Simulation summary

formula; system; functional; remark; result
amorphous Al2O3 with 7.2 OH per nm²; reaction O-H* + InMe3 → O-InMe2* + CH4 (InMe3 = trimethylindium), 1.11 nm² cell, gas at 10 Pa; transition-state theory on HSE06-D3(BJ)//r2SCAN+rVV10; "r2SCAN+rVV10 missed its lab check on sticking probabilities; one patch of a glass that a learned potential made; the slab has a lower form; with estimated vibrations"; "common logarithm of the rate coefficient for the reverse process (per second) at 250 °C -3.4; decadic logarithm of the reaction probability per incident molecule at 250 °C 0.0"
clean W(110); "reaction HfCp(NMe2)3 → C11H22HfN3* + H* (by C-H scission; HfCp(NMe2)3 = (cyclopentadienyl)tris(dimethylamido)hafnium) at a full inhibitor layer of thiophene (bound by thiophene → C4H4S*; 2.7 per nm²), 1.48 nm² surface unit cell, gas-phase pressure of 10 Pa"; transition-state theory on r2SCAN+rVV10; "not checked against measurements; a product has no bond to the surface, and might desorb; with estimated vibrations"; common logarithm of the rate coefficient for the reverse process (per second) at 250 °C 9.6
pristine TiN(100); "reaction Mo(C6H6)2 → C12H11Mo* + H* (by C-H scission, on the surface's metal atoms) at a full inhibitor layer of bis(dimethylamino)dimethylsilane (bound by SiMe2(NMe2)2 → SiC4H12N* + C2H6N*; 1.1 per nm²), 1.78 nm² surface unit cell, gas-phase pressure of 10 Pa"; transition-state theory on r2SCAN+rVV10; "not checked against measurements; from a constrained structure, not a true saddle; with estimated vibrations"; common logarithm of the rate coefficient for the reverse process (per second) at 250 °C 10.8
clean Mo(110); "reaction Mo(MeCp)(CO)2(NO) → O* + C8H7MoNO2* (Mo(MeCp)(CO)2(NO) = dicarbonyl(methylcyclopentadienyl)(nitrosyl)molybdenum) at a full inhibitor layer of bis(dimethylamino)dimethylsilane (bound by SiMe2(NMe2)2 → SiC6H17N2* + ½ H2; 2.0 per nm²), less one molecule per cell,, 1.54 nm² surface unit cell, gas-phase pressure of 10 Pa"; transition-state theory on r2SCAN+rVV10; "not checked against measurements; from a constrained structure, not a true saddle; with estimated vibrations"; "common logarithm of the rate coefficient for the reverse process (per second) at 250 °C -14.4; decadic logarithm of the reaction probability per incident molecule at 250 °C 0.0"
bare cubic TaN(100), distorted; reaction MoF6 → MoF5* + F*, 1.54 nm² surface unit cell, gas-phase pressure of 10 Pa; transition-state theory on r2SCAN+rVV10; "this method missed its lab check on sticking probabilities; a lower path may exist; a structure isn't fully relaxed; its electronic state is in doubt; the ideal slab's distortion is peculiar to this cell"; common logarithm of the rate coefficient for the reverse process (per second) at 250 °C -12.1
amorphous SiO2 with 4.1 OH per nm²; reaction O-H* + HfCp(NMe2)3 → O-Hf(C5H5)(NMe2)2* + HNMe2 (HfCp(NMe2)3 = (cyclopentadienyl)tris(dimethylamido)hafnium), 1.45 nm² cell, gas at 10 Pa; transition-state theory on HSE06-D3(BJ)//r2SCAN+rVV10; "r2SCAN+rVV10 missed its lab check on sticking probabilities; one patch of a glass that a learned potential made; the slab has a lower form"; "common logarithm of the rate coefficient for the reverse process (per second) at 250 °C 9.1; decadic logarithm of the reaction probability per incident molecule at 250 °C 0.0"
a-Si3N4 with chemisorbed MoCl4 (NH2: 4.3 nm⁻², NH: 4.3 nm⁻², formed via N-H* + MoCl5 → N-MoCl4* + HCl); reaction MoCl4* + H2 → MoHCl3* + HCl, 1.16 nm² surface unit cell, gas-phase pressure of 10 Pa; transition-state theory on rev-vdW-DF2//r2SCAN+rVV10; "not checked against measurements; its edge-sharing tetrahedra may be unusually reactive; one patch of a glass that a learned potential made; the adsorbed by-product has given its proton to another atom; the precursor's own reaction is doubtful; the slab has a lower form"; common logarithm of the rate coefficient for the reverse process (per second) at 250 °C 10.6
clean Co(0001); "reaction Ru(tmm)(CO)3 → C7H5O3Ru* + H* (by C-H scission; Ru(tmm)(CO)3 = tricarbonyl(trimethylenemethane)ruthenium) at a full inhibitor layer of acetylacetone (enol) (bound by Hacac → C5H7O2* + ½ H2; 2.7 per nm²), less one molecule per cell,, 1.47 nm² surface unit cell, gas-phase pressure of 10 Pa"; transition-state theory on rev-vdW-DF2//r2SCAN+rVV10; "not checked against measurements; an unconfirmed saddle; no path to this product was searched; the inhibitors move aside, over an unknown barrier; with estimated vibrations"; common logarithm of the rate coefficient for the reverse process (per second) at 250 °C 7.3
amorphous HfO2 with 6.7 OH per nm²; "reaction Hf(NMe2)4 → HfC8H24N4(H)* (in which the surface's O-H bond parts, with what it took from the surface in brackets; Hf(NMe2)4 = tetrakis(dimethylamido)hafnium) at a full inhibitor layer of hexanethiol (bound by HexSH + OH* → C6H13S* + H2O; 4.2 per nm²), 1.19 nm² cell, gas at 10 Pa"; transition-state theory on ωB97M-V//r2SCAN+rVV10; "not checked against measurements; one patch of a glass that a learned potential made; other bonds change too; with estimated vibrations"; common logarithm of the rate coefficient for the reverse process (per second) at 250 °C -0.6
clean Ru(0001); "reaction Hf(NMe2)4 → C8H23HfN4* + H* (by C-H scission; Hf(NMe2)4 = tetrakis(dimethylamido)hafnium) at a full inhibitor layer of methoxytrimethylsilane (bound by SiMe3(OMe) → SiC4H11O* + ½ H2; 2.5 per nm²), less one molecule per cell,, 1.57 nm² surface unit cell, gas-phase pressure of 10 Pa"; transition-state theory on rev-vdW-DF2//r2SCAN+rVV10; "not checked against measurements; a higher saddle may lie on the way; an unconfirmed saddle; no path to this product was searched; the inhibitors move aside, over an unknown barrier; with estimated vibrations"; common logarithm of the rate coefficient for the reverse process (per second) at 250 °C 5.9
bare TiSi2(001) in the C54 phase; "reaction hexyne → C6H9* + H* (by C-H scission; hexyne = 3-hexyne), 1.57 nm² surface unit cell, gas-phase pressure of 10 Pa"; transition-state theory on optB88-vdW//r2SCAN+rVV10; "r2SCAN+rVV10 missed its lab check on sticking probabilities; the slab has a lower form"; "common logarithm of the rate coefficient for the reverse process (per second) at 250 °C 9.8; decadic logarithm of the reaction probability per incident molecule at 250 °C 0.0"
clean Cu(111); "reaction HfCp(NMe2)3 → C11H22HfN3* + H* (by C-H scission; HfCp(NMe2)3 = (cyclopentadienyl)tris(dimethylamido)hafnium) at a full inhibitor layer of iodoethane (bound by EtI → C2H5* + I*; 2.7 per nm²), 1.48 nm² surface unit cell, gas-phase pressure of 10 Pa"; transition-state theory on rev-vdW-DF2//r2SCAN+rVV10; "not checked against measurements; a product has no bond to the surface, and might desorb; an unconfirmed saddle; the inhibitors move aside, over an unknown barrier; with estimated vibrations"; common logarithm of the rate coefficient for the reverse process (per second) at 250 °C 11.6
Cu2O(100) with 5.6 bridging OH per nm² (a model of copper's native oxide); "reaction [C2H5O]* + Hf(NMe2)4 → NMe2* + [C2H5O]Hf(NMe2)3 (Hf(NMe2)4 = tetrakis(dimethylamido)hafnium) at a full inhibitor layer of ethanol (bound by EtOH + OH* → C2H5O* + H2O; 5.6 per nm²), 1.43 nm² cell, gas at 10 Pa"; transition-state theory on HSE06-D3(BJ)//r2SCAN+rVV10; "not checked against measurements; a higher saddle may lie on the way; from a constrained structure, not a true saddle; in the adsorbed product the ligand only bridges to the surface; with estimated vibrations"; common logarithm of the rate coefficient for the reverse process (per second) at 250 °C 8.7
amorphous Ta2O5 film surface with an areal OH density of 4.7/nm²; reaction O-H* + MoCl5 → O-MoCl4* + HCl, 1.27 nm² surface unit cell, gas-phase pressure of 10 Pa; transition-state theory on rev-vdW-DF2//r2SCAN+rVV10; "this method missed its lab check on sticking probabilities; a higher saddle may lie on the way; one patch of a glass that a learned potential made; other bonds change too; the slab has a lower form; with estimated vibrations"; "common logarithm of the rate coefficient for the reverse process (per second) at 250 °C 12.1; decadic logarithm of the reaction probability per incident molecule at 250 °C 0.0"
wz-CoO(0001) with 5.7 bridging OH nm⁻², as a model of the native oxide on cobalt; reaction HfCl4 → HfCl3* + Cl*, 1.40 nm² surface unit cell, gas-phase pressure of 10 Pa; transition-state theory on rev-vdW-DF2//r2SCAN+rVV10; "this method missed its lab check on sticking probabilities; this method nearly closes the oxide's gap"; "common logarithm of the rate coefficient for the reverse process (per second) at 250 °C 5.0; decadic logarithm of the reaction probability per incident molecule at 250 °C 0.0"